Calculated properties

[r2SCAN+rVV10] InGa3N4(010) [wurtzite (11-20)] on an AlP(100) substrate: W_sep = 2.20 J/m^2, shortest interatomic distance across the interface = 1.85 Å, interface dipole = -0.25 eV
[r2SCAN+rVV10] CoSi(100) on a Sb(0001) substrate: W_sep = 1.22 J/m^2, shortest interatomic distance across the interface = 2.45 Å, CPD = 0.39 eV
[r2SCAN+rVV10] P3112 V6C5(0001) on Pm-3m YPd3(111): W_sep = 4.06 J/m^2, shortest interatomic distance across the interface = 2.07 Å, CPD = 1.38 eV
[r2SCAN+rVV10] V(110) on a cubic CdSe(110) substrate (remark: this method failed a lab check: work of separation): W_sep = 2.33 J/m^2
[r2SCAN+rVV10] Pm-3m FeRh(110) on F-43m TiNiSn(110) (remark: this method failed a lab check: work of separation): W_sep = 4.09 J/m^2
[r2SCAN+rVV10] NiSi2(111) on a DyH2(111) substrate: W_sep = 2.96 J/m^2, shortest interatomic distance across the interface = 2.89 Å, CPD = 1.48 eV
[r2SCAN+rVV10] C2/c Cu6Sn5(100) on P42/mnm RuIn3(101) (remark: this method failed a lab check: work of separation): W_sep = 2.23 J/m^2
[r2SCAN+rVV10] SiO2(110) (I-42d) on a tetragonal ZrO2(001) substrate: W_sep = 2.95 J/m^2, shortest interatomic distance across the interface = 1.64 Å, interface dipole = 1.49 eV